Simulation summary

Crystal & Symmetry & Case & Theory & Remark & Defect formation energy [eV] \\
\hline
In3GaTe2Se2 & P3m1 & neutral In-on-Te antisite (next to 3 In), 32-atom cell, from the pure elements & BLYP+D3 & doubtful: it includes the strain energy of another functional's geometry & 1.3 \\
tetragonal Ta$_{2}$Se & P4/nmm, no. 129 & B$_\text{i}^{0}$ center, 24-atom cell, Ta-rich & LDA & doubtful: it includes the strain energy of another functional's geometry & 0.6 \\
1T-NiTe$_{2}$ & - & v$_\text{Te}^{0}$ center, 27-atom cell, Te-rich & LDA & - & 1.5 \\
rhombohedral K$_{4}$BePAs & R3m, no. 160 & v$_\text{As}^{0}$ center, 28-atom cell, from the pure elements & PBE & - & 3.4 \\